{"compound": "Ir₂PdSi₂ (iridium palladium silicide)", "space_group": "No. 127", "method": "PET-OMat-S (machine-learned potential)", "lowest optical phonon frequency at Γ (imaginary shown as negative) [cm⁻¹]": 34.02}
{"compound": "Ti-Ta compound Ti₃Ta₇", "space_group": "No. 12", "method": "r²SCAN", "mean distance between the titanium site and the 8 closest atoms [angstrom]": 2.856}